Simulation summary

1. CuAl₂ (I4/mcm), interstitial N diffusion, parallel to [001], where diffusion is fastest, NH₃ and H₂ partial pressures of 1 bar each, dilute-solution approximation, ignoring compound formation: r²SCAN + harmonic transition-state theory (remark: not checked against measurements; beyond the dilute limit, so only a formal value) log10 of the permeability in atoms/(m s) (100 °C) 10.6, log10 of the permeability in atoms/(m s) (400 °C) 16.5, log10 of the permeability in atoms/(m s) (800 °C) 19.4
2. rutile TiO₂, Al on the Ti site paired with a vacancy on the O sublattice, charge 0, spin 1/2, about C1 symmetry, nucleus: O with 3 Ti at 1.86 to 2.00 Å, 2.0 Å from the atom with the most spin: r²SCAN on HSE06 geometries (remark: in a test radical the isotropic part was over 25% off the all-electron value) isotropic ¹⁷O hyperfine coupling a 5.53 MHz, axial ¹⁷O hyperfine coupling b (A∥ = a + 2b) -3.27 MHz